Calculated properties

compound & case & functional & remark & N$_s$↑ − N$_s$↓ in the atom's PAW sphere [electrons] \\
\hline
amorphous-phase InGaZnO$_4$ & H atom (neighbours Zn at 1.75 Å (which has 3 O), In at 2.13 Å (5 O); nearest O at 2.59 and 2.70 Å; H at 1.91 Å) at an O vacancy holding two H (charge +1; as two H on metals; the missing O was bonded to 3 In and 1 Zn; nearest metals Zn at 1.7 Å, In at 2.3 Å, In at 2.3 Å, In at 2.5 Å and Zn at 3.0 Å) & LAK on r²SCAN geometries & a learned potential made the glass; the structure isn't a minimum in HSE06; this form is never the stable one in HSE06 & 0.136 \\